Calculated properties

Compound; Case; Theory; Remark; Result
the aqueous cleavage of the Si-N bond of Si(NH2)2-NH in the ring Si(NH2)2NH(SiH2NH)3 (a cluster model of silicon nitride) by water (helped by H3PO4); 3 further explicit waters, etchant at 1 mol/L, associative path; LC-ωPBE-D3(BJ)/SMD//B3LYP-D4; this method missed its lab check; "ΔGRC relative to isolated reactants (T = 25 °C) -18.3 kJ/mol; Gibbs energy of activation Δ‡G for TS1 measured from the isolated reactants (formation of the Si-O bond, 25 °C) 12.8 kJ/mol; free energy of intermediate 1 (adduct) at 25 °C with respect to the separated reactants -42.6 kJ/mol; Gibbs free energy of TS2 (2 H transfers) relative to the separated reactants at 25 °C -28.7 kJ/mol; Gibbs free energy change from the separated reactants to the second intermediate, an adduct, at 25 °C -61.4 kJ/mol; relative Gibbs energy of the third transition state (Si-O bond formation, 25 °C, separated reactants = 0) -16.4 kJ/mol"
aqueous cleavage of the Zn-O bond of Zn(OH)(H2O)2-OGa(OH)2(H2O) (a cluster model of an oxide of In, Ga, Zn or Sn, such as IGZO or ITO) by H2O2 (keeping its O-O bond); pathway with the entering group first bound to the metal, at 1 M etchant with 3 more explicit waters; LC-ωPBE-D3(BJ)/SMD//B3LYP-D4; "this method missed its lab check; includes the metal's uptake of water; the metal may hold too few waters; forms with a further bridge, which can be much lower, were left out"; "ΔGRC relative to isolated reactants (T = 25 °C) 1.3 kJ/mol; ΔG of the product complex vs. separated reactants (25 °C) 14.0 kJ/mol"
reaction of the OH⁻ anion with Sn(OH)2F–OSn(OH)3 (model compound for SnO2) that cleaves the Sn–O linkage in water; with 3 extra water molecules treated explicitly, 1 mol L⁻¹ etchant, via hydrolysis; ωB97M-V/C-PCM//B3LYP-D4; "this method missed its lab check; includes the metal's uptake of water; the metal may hold too few waters; forms with a further bridge, which can be much lower, were left out"; "ΔGRC relative to isolated reactants (T = 25 °C) -200.0 kJ/mol; free energy change from the separate reactants to the Sn-O bond-breaking transition state at 25 °C -156.5 kJ/mol"
the aqueous cleavage of the Si-O bond of Si(CH3)(OH)2-OSiH3 (a cluster model of a low-k organosilicate) by acid hydrolysis with H3O⁺; 1 further explicit water, etchant at 1 mol/L, associative path; ωB97M-V/C-PCM//B3LYP-D4; "this method missed its lab check; with so few waters the separated reactants lie too high, so the etchant seems too reactive"; "ΔGRC relative to isolated reactants (T = 25 °C) 18.1 kJ/mol; G_rel of the Si–O bond-forming, H-transfer transition state TS1 (25 °C, zero at separated reactants) 62.4 kJ/mol; ΔG(INT) vs. separated reactants (adduct, 25 °C) 63.7 kJ/mol; free-energy change from the separated reactants to the second transition state (Si–O bond scission accompanied by hydrogen transfer) at 25 °C 66.9 kJ/mol; ΔG of the product complex vs. separated reactants (25 °C) 38.9 kJ/mol"
aqueous cleavage of the Si-N bond of Si(OPO(OH)2)(OH)2-NHSiH3 (a cluster model of nitride in phosphoric acid) by H3PO4 with H3O⁺; 3 extra explicit H2O, [preassociated etchant] = 1 M, associative mechanism; PBE0-D3(BJ)/SMD//B3LYP-D4; this method missed its lab check; "ΔGRC relative to isolated reactants (T = 25 °C) -13.1 kJ/mol; G_rel of the Si–O bond-forming, H-transfer transition state TS1 (25 °C, zero at separated reactants) 4.2 kJ/mol; ΔG(INT) vs. separated reactants (adduct, 25 °C) -24.1 kJ/mol; ΔG_TS2 relative to the free reactants (Si-N breaking, T = 25 °C) 3.8 kJ/mol; ΔG of the product complex vs. separated reactants (25 °C) -82.7 kJ/mol"
Si–N bond scission by aqueous HF/H3PO4 in the SiN_x model cluster Si(NH2)F2-N(SiH3)2; 3 extra explicit H2O, [preassociated etchant] = 1 M, associative mechanism; LC-ωPBE-D3(BJ)/SMD//B3LYP-D4; this method missed its lab check; "ΔGRC relative to isolated reactants (T = 25 °C) 21.7 kJ/mol; free energy of intermediate 1 (adduct) at 25 °C with respect to the separated reactants -31.5 kJ/mol; Gibbs free energy of TS2 (Si–O bond formation) relative to the separated reactants at 25 °C -2.8 kJ/mol; ΔG(INT3, adduct) vs. separated reactants at 25 °C -71.9 kJ/mol; fourth transition-state free energy with respect to infinitely separated reactants (silicon–nitrogen bond cleavage, 25 °C) -42.9 kJ/mol; ΔG of the product complex vs. separated reactants (25 °C) -65.6 kJ/mol"
cleavage of the Si–C bond in Si(OH)F2-CH3, a molecular model of low-k organosilicate glass, by aqueous HF + H3O⁺; 3 extra explicit H2O, [preassociated etchant] = 1 M, associative mechanism; ωB97M-V/C-PCM//B3LYP-D4; this method missed its lab check; "ΔGRC relative to isolated reactants (T = 25 °C) 27.4 kJ/mol; G_rel of the Si–F bond-forming, H-transfer transition state TS1 (25 °C, zero at separated reactants) 56.0 kJ/mol; ΔG(INT) vs. separated reactants (adduct, 25 °C) 55.8 kJ/mol; free energy of the second transition state with respect to the isolated reactants, Si–O bond making, Si–C bond breaking and H transfer, 25 °C 156.9 kJ/mol; ΔG of the product complex vs. separated reactants (25 °C) -61.3 kJ/mol"
aqueous scission of the scandium–oxygen bond in ScCl2(H2O)-OSc(OH)2(H2O) (a molecular model for Sc2O3) by HF in the presence of H3O⁺; explicit solvation by 3 extra waters, 1 molar etchant in preassociated form, bond from metal to entering group formed first; LC-ωPBE-D3(BJ)/SMD//B3LYP-D4; "this method missed its lab check; includes the metal's uptake of water; the metal may hold too few waters; forms with a further bridge, which can be much lower, were left out"; "ΔGRC relative to isolated reactants (T = 25 °C) -171.6 kJ/mol; Gibbs energy of activation Δ‡G for TS1 measured from the isolated reactants (formation of the Sc-F bond, 25 °C) -138.2 kJ/mol; Gibbs free energy of the intermediate (bond intact, new non-water ligand on the metal) relative to the separated reactants at 25 °C -190.8 kJ/mol; ΔG_TS2 relative to the free reactants (Sc-O breaking, T = 25 °C) -146.0 kJ/mol; ΔG of the product complex vs. separated reactants (25 °C) -182.8 kJ/mol"
wet-etch step in which OH⁻ breaks the Si-O bond of SiH3-OH in water; with 3 extra explicit water molecules and 1 M etchant, via an associative route; LC-ωPBE-D3(BJ)/SMD//B3LYP-D4; this method missed its lab check; "ΔGRC relative to isolated reactants (T = 25 °C) -5.5 kJ/mol; Gibbs energy of activation Δ‡G for TS1 measured from the isolated reactants (formation of the Si-O bond, 25 °C) 45.1 kJ/mol; ΔG(INT) vs. separated reactants (adduct, 25 °C) 15.6 kJ/mol; ΔG_TS2 relative to the free reactants (Si-O breaking, T = 25 °C) 44.6 kJ/mol; ΔG of the product complex vs. separated reactants (25 °C) -10.6 kJ/mol"
the aqueous cleavage of the Si-O bond of Si(C(CH3)3)(OH)2-OSiH3 (a cluster model of a low-k film or a silane's monolayer) by H3PO4; 3 further explicit waters, etchant at 1 mol/L, associative path; LC-ωPBE-D3(BJ)/SMD//B3LYP-D4; this method missed its lab check; "ΔGRC relative to isolated reactants (T = 25 °C) 17.6 kJ/mol; G_rel of the Si–O bond-forming, H-transfer transition state TS1 (25 °C, zero at separated reactants) 89.1 kJ/mol; free energy of intermediate 1 (adduct) at 25 °C with respect to the separated reactants 65.7 kJ/mol; Gibbs free energy change from the separated reactants to the second intermediate, an adduct, at 25 °C 98.6 kJ/mol; ΔG(INT3, adduct) vs. separated reactants at 25 °C 88.7 kJ/mol; fourth transition-state free energy with respect to infinitely separated reactants (silicon–oxygen bond cleavage, 25 °C) 90.7 kJ/mol"
reaction of the OH⁻ anion with Cd(OH)(H2O)2–TeH (model compound for CdTe) that cleaves the Cd–Te linkage in water; with 3 extra water molecules treated explicitly, 1 mol L⁻¹ etchant, via hydrolysis; ωB97M-V/C-PCM//B3LYP-D4; "this method missed its lab check; a structure keeps a stray imaginary mode; includes the metal's uptake of water; the metal may hold too few waters"; "ΔGRC relative to isolated reactants (T = 25 °C) -45.6 kJ/mol; free energy change from the separate reactants to the Cd-Te bond-breaking transition state at 25 °C 23.1 kJ/mol; ΔG of the product complex vs. separated reactants (25 °C) 18.9 kJ/mol"
hydrolytic cleavage of the silicon–oxygen bond of the SiO2 model compound Si(OH)F2-OSiH3 by H2O in an aqueous medium; no extra explicit H2O, [etchant] = 1 M, associative mechanism; LC-ωPBE-D3(BJ)/SMD//B3LYP-D4; this method missed its lab check; "ΔGRC relative to isolated reactants (T = 25 °C) 3.1 kJ/mol; Gibbs energy of activation Δ‡G for TS1 measured from the isolated reactants (formation of the Si-O bond, 25 °C) 35.3 kJ/mol; ΔG(INT) vs. separated reactants (adduct, 25 °C) 32.1 kJ/mol; free-energy change from the separated reactants to the second transition state (Si–O bond scission accompanied by hydrogen transfer) at 25 °C 118.7 kJ/mol; ΔG of the product complex vs. separated reactants (25 °C) 22.9 kJ/mol"